DFT results

crystal; symmetry; functional; remark; formation energy from the elements [eV/atom]
Pt6MgAl; Fm-3m; HSE06; -; -0.8
Hf2ZrAl6; P6/mmm; PET-OMat-S (machine-learned potential); -; -0.4
tetragonal Ir2ZrHfAs2; P-4m2, no. 115; HSE06; -; -1.1
monoclinic ordered Al0.5In0.5Se; Cm, no. 8; HSE06; -; -0.7
tetragonal IrGe2; I4/mcm, no. 140; LAK; -; 0.0
tetragonal MoTiSi4; P4/mmm, no. 123; PBEsol; -; -0.6
hexagonal Ba3B2Ti3O12; P-62m, no. 189; r2SCAN; -; -3.2
rhombohedral Al4InN2P3; R3m, no. 160; r2SCAN; -; -0.6
tetragonal double perovskite WZnSr2O6; -; HSE06; -; -2.5
tetragonal NiY2N2; I4/mmm, no. 139; AM05; doubtful: it includes the strain energy of another functional's geometry; -1.3
Lu2ZnTiO6; R-3; MS-B86bl; -; -2.8
tetragonal MoTi2B2; P4/mbm, no. 127; LDA; -; -0.8
trigonal Pd2SrBaP2; P-3m1, no. 164; LDA; -; -1.0
monoclinic Sn2Li2AgCsS4; Cm, no. 8; LDA; doubtful: it includes the strain energy of another functional's geometry; -0.7
rhombohedral AuAg3Ca2; R-3m, no. 166; PET-OMat-S (machine-learned potential); -; -0.4
Sr2CaWO6; C2/m; r²SCAN+rVV10; -; -3.1
rhombohedral Mg3Ba2Si; R-3m, no. 166; LDA; -; -0.2
Co2P2O7; C2/m; HSE06; -; -2.1
rhombohedral MoNaCl6; R-3, no. 148; OFR2; -; -1.2
rhombohedral Zn2HgCdSe4; R3m, no. 160; SOGGA; -; -0.5
triclinic Sn2TiHfS4Se4; P1, no. 1; r²SCAN+D3(BJ); -; -1.0
rhombohedral VCu3Se3Te; R3m, no. 160; HSE06; -; -0.6
tetragonal GaMoNbSc; P4mm, no. 99; LDA; -; -0.3
tetragonal ZnRbP; P4/nmm, no. 129; r2SCAN; -; -0.5
monoclinic LaAcK2Se4; P2/m, no. 10; HSE06; -; -2.0
orthorhombic SnCu2Au; Amm2, no. 38; r2SCAN; -; 0.0
tetragonal AlIn2Ca3; P4/mmm, no. 123; PBEsol; -; -0.4
orthorhombic AlCdAsO; Pca21, no. 29; LDA; -; -1.0
monoclinic Sc3Na2RbSe6; Cm, no. 8; PBEsol; -; -1.6
KGeTaO5; C2/c; optB88-vdW; doubtful: it includes the strain energy of another functional's geometry; -2.5
cubic SnNiPd2; Fm-3m, no. 225; r²SCAN+rVV10; -; -0.3
trigonal Pd9FeHf2; P-3m1, no. 164; MACE-MPA-0 (machine-learned potential); not the ground state; -0.6